Simulation summary

Within r2SCAN broken-symmetry total energies, the NV⁻ colour centre in diamond strained by (+0.1, +0.1, 0)% with one back-position Si atom, 0.65% carbon-13 and 6% silicon-29 is found to have an energy of the singlet state above the triplet of 0.25 eV.
Within r2SCAN energies of spin-polarised determinants, VV (q = 0) in zinc-blende SiC with one Ge side atom and strain components (−0.5%, +1.4%, −1%) is found to have an energy of the singlet state above the triplet of 0.17 eV.
Within r2SCAN with broken-symmetry determinants, 3C-SiC:OV⁰ at ε = (+2, +2, −2)% is found to have an energy of the singlet state above the triplet of 0.17 eV.